{"compound": "InP", "space_group": "No. 216", "system": "ordered alloy with Sb substituting for 1 of 8 P atoms, cell formula In8P7Sb, SG F-43m, charge 0, shear plane (111), shear direction [11-2], other σij = 0", "method": "DFT-r2SCAN", "strain energy (at 35% shear strain) [meV/atom]": 166.6}
{"compound": "ZrSi2", "space_group": "No. 63", "system": "C49 phase (c < a < b setting), (010)[001] shear, remaining stress components relaxed to zero", "method": "DFT-r2SCAN", "strain energy (at 1.4% shear strain) [meV/atom]": 1.1, "strain energy (at 3.5% shear strain) [meV/atom]": 7.0, "strain energy (at 7% shear strain) [meV/atom]": 28.0, "strain energy (at 10.5% shear strain) [meV/atom]": 62.3, "strain energy (at 14% shear strain) [meV/atom]": 108.4, "strain energy (at 15.8% shear strain) [meV/atom]": 134.8}
{"compound": "Cu3Sn", "space_group": "Pmmn", "system": "D0a structure, axes b < c < a, in tension along [001], other stresses relaxed", "method": "DFT-r2SCAN", "strain energy (at 15% tensile strain) [meV/atom]": 53.7, "strain energy (at 16.2% tensile strain) [meV/atom]": 60.8, "strain energy (at 17.5% tensile strain) [meV/atom]": 67.9}
{"compound": "TiAl", "space_group": "P4/mmm", "system": "L10 structure, in tension along [100], other stresses relaxed", "method": "DFT-r2SCAN", "remark": "run without spin, though a magnetic state lies lower at the highest stress; past the first instability in r2SCAN", "strain energy (at 15% tensile strain) [meV/atom]": 137.0, "strain energy (at 17.5% tensile strain) [meV/atom]": 176.5}
{"compound": "GaSb", "space_group": "F-43m", "system": "in tension along [110], other stresses relaxed", "method": "DFT-r2SCAN", "strain energy (at 25% tensile strain) [meV/atom]": 276.0, "strain energy (at 27.5% tensile strain) [meV/atom]": 310.9}
{"compound": "Ag3Sn", "space_group": "No. 59", "system": "D0a, cell axes b < c < a, [100] uniaxial tensile loading, transverse and shear stresses relaxed", "method": "DFT-r2SCAN", "strain energy (at 10% tensile strain) [meV/atom]": 22.1, "strain energy (at 12.5% tensile strain) [meV/atom]": 28.4}
{"compound": "ZnS", "space_group": "No. 186", "system": "B4 structure, tensile axis ∥ [10-10], uniaxial stress state", "method": "DFT-r2SCAN", "strain energy (at 15% tensile strain) [meV/atom]": 119.0, "strain energy (at 15.4% tensile strain) [meV/atom]": 124.9, "strain energy (at 15.8% tensile strain) [meV/atom]": 130.9, "strain energy (at 17.5% tensile strain) [meV/atom]": 153.9, "strain energy (at 20% tensile strain) [meV/atom]": 181.8}
{"compound": "Si2N2O", "space_group": "No. 36", "system": "sinoite structure (c < b < a), shear system (100)[001], all other stresses zero", "method": "DFT-r2SCAN", "strain energy (at 34.1% shear strain) [meV/atom]": 275.9, "strain energy (at 35% shear strain) [meV/atom]": 287.0}
{"compound": "Ni", "space_group": "No. 225", "system": "under [211] uniaxial tensile stress", "method": "DFT-PBEsol", "strain energy (at 1% tensile strain) [meV/atom]": 1.0, "strain energy (at 2.5% tensile strain) [meV/atom]": 5.9, "strain energy (at 5% tensile strain) [meV/atom]": 21.7, "strain energy (at 7.5% tensile strain) [meV/atom]": 45.6}
{"compound": "Mo2C", "space_group": "No. 60", "system": "ζ-Fe2N type, a < c < b, shear system (100)[001] with the other five stress components relaxed", "method": "DFT-r2SCAN", "strain energy (at 17.5% shear strain) [meV/atom]": 178.8, "strain energy (at 19.2% shear strain) [meV/atom]": 207.0, "strain energy (at 21% shear strain) [meV/atom]": 234.3}
{"compound": "Mo", "space_group": "No. 229", "system": "ordered alloy with Nb substituting for 1 of 16 Mo atoms, Mo15Nb (Pm-3m), neutral cell, [100] uniaxial tension with lateral and shear stresses relaxed", "method": "DFT-r2SCAN", "strain energy (at 1% tensile strain) [meV/atom]": 1.9, "strain energy (at 2.5% tensile strain) [meV/atom]": 11.7, "strain energy (at 5% tensile strain) [meV/atom]": 44.3, "strain energy (at 7.5% tensile strain) [meV/atom]": 94.5, "strain energy (at 10% tensile strain) [meV/atom]": 157.8, "strain energy (at 12.5% tensile strain) [meV/atom]": 228.2}
{"compound": "ZrN", "space_group": "Fm-3m", "system": "in compression along [100], other stresses relaxed", "method": "DFT-r2SCAN", "strain energy (at 12% compressive strain) [meV/atom]": 462.9}
{"compound": "Ru", "space_group": "No. 194", "system": "ordered alloy with Cr substituting for 1 of 16 Ru atoms, Ru15Cr (P-6m2), uncharged cell, stretched in the [0001] direction with all other strains free to relax", "method": "DFT-r2SCAN", "strain energy (at 1% tensile strain) [meV/atom]": 2.1, "strain energy (at 2.5% tensile strain) [meV/atom]": 13.3, "strain energy (at 5% tensile strain) [meV/atom]": 50.9, "strain energy (at 7.5% tensile strain) [meV/atom]": 108.6, "strain energy (at 10% tensile strain) [meV/atom]": 180.2, "strain energy (at 12.5% tensile strain) [meV/atom]": 255.5}
{"compound": "VAl3", "space_group": "No. 139", "system": "D0₂₂, shear (010)/[100], all other stress components relaxed", "method": "DFT-r2SCAN", "strain energy (at 21% shear strain) [meV/atom]": 261.1, "strain energy (at 24.5% shear strain) [meV/atom]": 340.8, "strain energy (at 28% shear strain) [meV/atom]": 421.7, "strain energy (at 31.5% shear strain) [meV/atom]": 502.6}
{"compound": "IrO2", "space_group": "No. 136", "system": "rutile structure, shear on the (010) plane in the [001] direction, remaining stresses relaxed to zero", "method": "DFT-r2SCAN", "remark": "run without spin, though a magnetic state lies lower at the highest stress", "strain energy (at 42% shear strain) [meV/atom]": 664.8}
{"compound": "NbSi2", "space_group": "No. 180", "system": "C40 phase, under uniaxial tensile stress along [2-1-10]", "method": "DFT-r2SCAN", "strain energy (at 1% tensile strain) [meV/atom]": 1.5, "strain energy (at 2.5% tensile strain) [meV/atom]": 9.2, "strain energy (at 5% tensile strain) [meV/atom]": 34.6, "strain energy (at 7.5% tensile strain) [meV/atom]": 72.9, "strain energy (at 10% tensile strain) [meV/atom]": 121.3, "strain energy (at 12.5% tensile strain) [meV/atom]": 177.0}
{"compound": "WC", "space_group": "No. 187", "system": "WC structure, under uniaxial compressive stress along [2-1-10]", "method": "DFT-r2SCAN", "strain energy (at 0.8% compressive strain) [meV/atom]": 1.4, "strain energy (at 2% compressive strain) [meV/atom]": 8.9, "strain energy (at 4% compressive strain) [meV/atom]": 37.7, "strain energy (at 6% compressive strain) [meV/atom]": 89.6, "strain energy (at 8% compressive strain) [meV/atom]": 168.5, "strain energy (at 10% compressive strain) [meV/atom]": 278.9}
{"compound": "TaSi2", "space_group": "No. 180", "system": "C40-type structure, fully relaxed shear deformation in the (0001)[01-10] system", "method": "DFT-r2SCAN", "strain energy (at 18.8% shear strain) [meV/atom]": 212.5, "strain energy (at 19.2% shear strain) [meV/atom]": 221.2, "strain energy (at 20.1% shear strain) [meV/atom]": 236.6, "strain energy (at 21% shear strain) [meV/atom]": 251.2}
{"compound": "HfSi2", "space_group": "No. 63", "system": "C49 structure, axes c < a < b, in tension along [100], other stresses relaxed", "method": "DFT-r2SCAN", "remark": "past the first instability in r2SCAN", "strain energy (at 12.5% tensile strain) [meV/atom]": 133.0, "strain energy (at 15% tensile strain) [meV/atom]": 182.0, "strain energy (at 17.5% tensile strain) [meV/atom]": 234.4, "strain energy (at 20% tensile strain) [meV/atom]": 289.0, "strain energy (at 22.5% tensile strain) [meV/atom]": 344.0, "strain energy (at 23.8% tensile strain) [meV/atom]": 371.0}
{"compound": "CeO2", "space_group": "No. 225", "system": "CaF2 prototype, tensile axis ∥ [100], all other σij = 0", "method": "DFT-r2SCAN", "remark": "run without spin, though a magnetic state lies lower at the highest stress; past the first instability in r2SCAN", "strain energy (at 37.5% tensile strain) [meV/atom]": 1335.6, "strain energy (at 40% tensile strain) [meV/atom]": 1482.7, "strain energy (at 42.5% tensile strain) [meV/atom]": 1632.4, "strain energy (at 45% tensile strain) [meV/atom]": 1784.1, "strain energy (at 47.5% tensile strain) [meV/atom]": 1937.1, "strain energy (at 50% tensile strain) [meV/atom]": 2090.6}
{"compound": "PtAl2", "space_group": "No. 225", "system": "fluorite structure, under hydrostatic tensile loading", "method": "DFT-r2SCAN", "strain energy (at 0.8% mean linear strain) [meV/atom]": 4.3, "strain energy (at 2% mean linear strain) [meV/atom]": 25.7, "strain energy (at 4% mean linear strain) [meV/atom]": 95.9, "strain energy (at 6% mean linear strain) [meV/atom]": 201.8, "strain energy (at 8% mean linear strain) [meV/atom]": 335.7, "strain energy (at 10% mean linear strain) [meV/atom]": 491.0}